Computed values

Crystal & Symmetry & System & measured & Theory & Remark & Result \\
\hline
rhombohedral As$_2$In$_5$P$_3$ & No. 160 & - & - & GGA-PBE & - & density 4.898 g/cm³; mean distance to the nearest neighbour 2.605 Å; lattice constant a 4.278 Å; lattice constant c 52.41 Å; mean distance from the In site to its 4 nearest neighbours 2.621 Å \\
monoclinic AsSSe$_2$Tl$_3$ & No. 8 & +1.6% uniaxial deformation along [001] & - & GGA-PBEsol & - & hole mass (harmonic mean over directions) 0.456 m_e \\
Y3InGaN5 & R3m & - & - & r2SCAN+rVV10 & - & electron effective mass 0.46 m_e \\
matlockite-type ClFSr & - & +3% uniaxial deformation along [100] & - & GGA-PBEsol & - & energy relative to the unstrained cell 3.339 meV/atom; uniaxial stress, positive in tension 1.958 GPa \\
orthorhombic Ti-Ta-Nb-Ru compound TiTaNbRu$_3$ & No. 25 & (001) plane strained biaxially by -1.5% & - & PET-OMAD-S (machine-learned potential) & - & volume 14.9 Å³/atom \\
rhombohedral manganese nickel gold antimonide (Mn$_2$NiAuSb$_2$) & No. 160 & (0001) plane strained biaxially by -0.5% & - & PET-OMat-S (machine-learned potential) & - & energy relative to the unstrained cell 0.439 meV/atom; mean in-plane stress, positive in tension -0.675 GPa \\
CaF2-type CoSi$_2$ & - & +3% uniaxial deformation along [111] & - & GFN1-xTB (tight binding) & without LO-TO splitting & highest zone-center phonon 330 cm-1 \\
α-cristobalite SiO2 & P41212 & - & formation enthalpy = -909 kJ/mol (α-cristobalite, 298 K) & SevenNet-0 (machine-learned potential) & - & formation energy -2.85 eV/atom \\
hexagonal molybdenum phosphide (MoP) & No. 187 & under +3.38% shear between [1-100] and [11-20] & - & PW91 & - & density of states within about 0.2 eV of the Fermi level 0.409 states/eV per atom; mean Fermi velocity 5.959 10⁵ m/s \\
rhombohedral magnesium bismuth titanium oxide (MgBi$_2$TiO$_6$) & No. 146 & - & - & AM05 & - & electron effective mass 0.81 m_e \\
tetragonal tin mercury sulfide (SnHgS$_2$) & No. 99 & - & - & rSCAN & doubtful: it includes the strain energy of another functional's geometry & formation energy -0.10 eV/atom \\
zinc-blende GaAs & F-43m & -2.4% biaxial strain in the (001) plane, other dimensions held & unstrained GaAs (zinc blende, F-43m): hole mass = 0.5 m_e & GGA-PBE & - & hole mass (harmonic mean over directions) 0.072 m_e; energy relative to the unstrained cell 13.43 meV/atom; mean in-plane stress, positive in tension -3.819 GPa \\